First-principles data

| formula | space group | system | method | remark | result |
|---|---|---|---|---|---|
| ordered Sn0.25Si0.75C | R3m | - | PET-OMAD-S (machine-learned potential) | - | Voigt–Reuss–Hill shear modulus 135.8 GPa; Young's modulus (Voigt–Reuss–Hill average) 327.5 GPa; C11 383.6 GPa; C12 90.99 GPa; C13 66.76 GPa; C33 454.4 GPa |
| ordered Ta0.2Nb0.8N | Amm2 | - | PET-OMAD-S (machine-learned potential) | - | formation energy from the elements -1.36 eV per atom |
| Th2Cu | I4/mcm | neutral Cu antisite on the Th site, 24-atom cell, Th-rich | DFT (PBEsol) | - | formation energy E_f 1.84 eV |
| Ba2SrZr3O9 | P-3m1 | - | PBE0@PBE | - | theoretical band gap 5.74 eV |
| Si3GeC2O4 | C2 | sheet, 1 layer | MACE-MPA-0+D3(BJ) (machine-learned potential) | - | cleaving energy 0.46 J m-2 |
| ordered Hf0.5Zr0.25Ti0.25S2 | C2/m | - | MACE-MPA-0+D3(BJ) (machine-learned potential) | - | K0 46 GPa |
| ordered Si0.5Ge0.5 | Pmma | (001) slab, 16.6 Å film, hydrogen-capped | DFT-LDA | - | E_vac − E_VBM 4.70 eV |
| ordered PtGe0.5Si0.5 | Pmma | (100) slab, 9.9 Å film | r2SCAN meta-GGA | - | surface formation energy 0.63 J m-2 |
| ordered In0.75Al0.25P | P3m1 | (11-20) slab, 8.1 Å film | DFT (PBEsol) | - | electron affinity χ 3.77 eV |
| ordered BiSbSe1.5Te1.5 | Cm | neutral Sb antisite on the Bi site (next to 3 Se and 3 Te), 30-atom cell, from the pure elements | PET-MAD-S 1.6+D3(BJ) (machine-learned potential) | - | formation energy E_f 0.33 eV |
| ordered MoTe1.5S0.5 | Cm | - | HSE06@PBE | - | theoretical band gap 1.04 eV |
| Ta3VSe8 | C2/m | 2D slab, 2 layers | HSE06 hybrid DFT | doubtful: this k-mesh is coarse for a metal | work function 5.03 eV |
| ordered Sc0.25Al0.25In0.5N | P2/m | Sn dopant on an In site (site 2 of 2), under -1% of biaxial strain in the (001) plane (on the ordered crystal's own axes), 1 in 8 | DFT (PBEsol) | doubtful: it includes the strain energy of another functional's geometry | substitution energy E_sub 0.81 eV |
| HfTiO4 | I-4m2 | (100) surface, 7.8 Å film | DFT (PBEsol) | - | theoretical direct band gap 3.352 eV |
| HfVPt5NiSi8 | Pm | - | SevenNet-l3i5 (machine-learned potential) | - | V/N 15.1 Å^3/atom |
| ordered W1.5Mo0.5SO3 | Cm | - | DFT-LDA | doubtful: it includes the strain energy of another functional's geometry | mixing energy relative to W3MoS8 and W3MoO8 in the Imm2 structure 39.24 meV atom⁻¹ |
| 2H-SiC | P63mc | (10-10) surface, 13.4 Å film, hydrogen-capped | WC | - | E_vac − E_VBM 4.91 eV |
| Ta2V3Mn | R-3m | Nb dopant on a vanadium site, 1 in 12 | DFT (PBEsol) | - | electronic DOS in a window of about ±0.4 eV centered on the Fermi energy 0.634 states/eV per atom |
| In5GaSe6 | Cm | 2D slab, 2 layers | r2SCAN+D3(BJ) | - | theoretical band gap 1.51 eV |
| BaMg2Sb2 | P-3m1 | (10-11) slab, 11.2 Å film | DFT (PBE) | - | E_vac − E_VBM 4.61 eV |
| Hf5C2N3 | R-3m | (100) slab, 8.3 Å film | DFT (PBE) | - | surface formation energy 3.46 J m-2 |
| HfSnO4 | Cmmm | (100) slab, 13.7 Å film | HSE06@PBE | - | E_vac − E_VBM 8.72 eV |
| ordered NbAs0.5P0.5 | Imm2 | (100) slab, 8.4 Å film | DFT-LDA | - | work function 4.84 eV |
| ordered Ga0.5Al0.5N | Cm | Cd dopant on an Al site (site 2 of 3), 1 in 9 | r2SCAN meta-GGA | - | total magnetization of the cell 1 μB; max. atomic spin moment ms 0.175 μB |
| BN | - | (110) film, about 9 Å thick, with Al for the outermost B | MS2 | - | electron affinity χ 2.52 eV |
| TiTaC2 | R-3m | - | DFT (PBEsol) | - | unit-cell edge length a 3.095 Å; unit-cell parameter c 15.11 Å; ρ_calc 10.05 g/cc; ⟨dNN⟩ 2.179 Å; minimum nearest-neighbour distance 2.173 Å |
| HfWO4 | - | thin (010)-oriented layer, about 10 Å thick ({110} on the underlying tetragonal axes), with Se for the outermost O | WC | - | work function 4.02 eV |
| ZrSi2N4 | P21/m | - | HSE06@PBE | - | theoretical band gap 3.26 eV |
| B20 cobalt monogermanide | P213 | - | DFT (PBE) | - | V/N 12.5 Å^3/atom |
| MgGeO3 | C2/m | - | DFT (PBEsol) | - | Debye temperature ΘD from the average sound velocity 598.9 K |
| W2MoSi6 | Fmmm | neutral vacant Si site (next to 1 Mo, 5 Si and 4 W), 27-atom cell, from the pure elements | PET-MAD-S 1.6 (machine-learned potential) | - | formation energy E_f 1.85 eV |
| Li2MgMn3O8 | R-3m | neutral Li vacancy, 28-atom cell | DFT (PBEsol) | - | average nearest-neighbor outward relaxation at the defect site 0.043 Å; maximum host-atom displacement Δr_max 0.060 Å |